Q: What does r2SCAN on r2SCAN+rVV10 geometries give for the 6-cation-layer free-standing (001) slab of C2/m θ-Al2O3 (indexed on a 11.8 × 2.9 × 5.6 Å cell, 2×1 cell, with 3 H2O taken up on each face per 34 Å² cell) (remark: not checked against measurements)?
A: The energy relative to the bulk α (corundum, R-3c) phase and free H2O at 0 K is -32.9 meV per cation and the energy of the crystal that it was cut from relative to the bulk α (corundum, R-3c) phase is 54.6 meV per cation.